First-principles data

B3LYP-D4/C-PCM with 12 explicit outer waters run on aqueous [CrF₄(H₂O)]²⁻ ion, square pyramidal, quintet finished: Cr–F bond length (avg.) = 2.004 Å, average Cr–OH₂ bond length = 2.648 Å, nHB donated to outer-shell waters = 1, number of hydrogen bonds accepted from outer-sphere water molecules = 9
B3LYP-D4/C-PCM with 12 explicit outer waters run on aqueous [CrO2F3]⁻, trigonal bipyramidal, singlet finished: Cr–F bond length (avg.) = 1.837 Å, mean Cr=O distance = 1.563 Å, nHB donated to outer-shell waters = 0.00, number of hydrogen bonds accepted from outer-sphere water molecules = 4
B3LYP-D4/C-PCM with 12 explicit outer waters run on [CrF₆]3- (solvent: water), oct., spin mult. 4 finished: Cr–F bond length (avg.) = 1.936 Å, nHB donated to outer-shell waters = 0.00, number of hydrogen bonds accepted from outer-sphere water molecules = 10